With r²SCAN, we obtain for Al on Ga's site with added F near the interface of amorphous SiO2 on amorphous InGaZnO4 (model 2) (2.3 Å into the amorphous InGaZnO4 from interface 1) (remark: one site in one model; includes a wider rearrangement of the stack; its depth differs with its charge; not checked against measurements) an E_b (positive if bound) vs. interstitial F 7.0 Å into amorphous InGaZnO4, E_F at the valence band maximum of amorphous InGaZnO4 of 0.11 eV.